Compound, Symmetry, System, Theory, Remark, Result
Sb3S4Cl, P21/m, -, r²SCAN+rVV10, -, volume per atom 25.5 Å³ per atom
Na2Nb3O6, P-62m, -, "r²SCAN, from the optical spectrum", -, intraband plasma frequency 2.17 eV
RbBaAs, "F-43m, No. 216", element: Ba, "PET-OMat, harmonic (on a structure that the potential relaxed and DFT didn't)", -, "frequency of the softest zone-centre optic mode with a machine-learning interatomic potential (negative when imaginary) 80 cm⁻¹; highest zone-centre mode wavenumber from an ML force field neglecting LO/TO splitting 106 cm⁻¹; minimum phonon frequency over cell-doubling q-points with a machine-learned interatomic potential (negative values denote imaginary frequencies) 43 cm⁻¹; most negative phonon frequency (MLIP, 0 if no imaginary modes) 0 cm⁻¹; maximum phonon frequency (machine-learning potential) 136 cm⁻¹; average phonon frequency from a machine-learning interatomic potential 78 cm⁻¹"
YBrF, P4/nmm, -, optB86b-vdW, -, volume per atom 19.5 Å³ per atom
ZrMo, "Pm-3m, No. 221", -, r²SCAN, -, volume per atom 18.5 Å³ per atom
ordered Mg0.75Hg0.25, "P63/mmc, No. 194", -, r²SCAN+rVV10, -, density ρ 5.30 g/cm^3; energy relative to competing phases 30 meV atom⁻¹; cohesive energy per atom 1.70 eV per atom; Fermi-level density of states 0.25 per eV per atom
ScZr2Sn, "P4/mmm, No. 123", -, GGA-PBE, -, density ρ 6.43 g/cm^3; energy relative to competing phases 48 meV atom⁻¹; cohesive energy per atom 5.30 eV per atom; Fermi-level density of states 1.38 per eV per atom
AuSi3P3, "R3m, No. 160", -, r²SCAN+rVV10, -, formation enthalpy -0.12 eV per atom
Lu2CdSe4, "Fd-3m, No. 227", -, r²SCAN+rVV10, without LO-TO splitting, highest phonon wavenumber at q = 0 (without LO–TO splitting) 214 cm⁻¹
Rb6HgSe4, "P63mc, No. 186", -, r²SCAN+rVV10, without LO-TO splitting, highest phonon wavenumber at q = 0 (without LO–TO splitting) 153 cm⁻¹
InOBr, P4/nmm, -, vdW-DF3-opt2, -, volume per atom 19.5 Å³ per atom
CaCd(SeCN)4, "C2, No. 5", -, r²SCAN, -, volume per atom 21.2 Å³ per atom